DFT (LDA) run on SnSeTe, nanosheet, two monolayers stacked with a 180° twist, tellurium above selenium finished: electronic DOS in a window of about ±0.2 eV centered on the Fermi energy = 0.405 states/eV per atom
PBE+D3(BJ) run on HfSeTe, nanosheet, two monolayers stacked with a 180° twist, tellurium above tellurium finished: electronic DOS in a window of about ±0.2 eV centered on the Fermi energy = 0.224 states/eV per atom, binding energy per unit area between the two layers = 0.416 J/m²
DFT (LDA) run on TlGaSeTe, nanosheet finished: electronic DOS in a window of about ±0.2 eV centered on the Fermi energy = 0.085 states/eV per atom
PBE+D3(BJ) run on Bi3N4, nanosheet finished: electronic DOS in a window of about ±0.2 eV centered on the Fermi energy = 0.626 states/eV per atom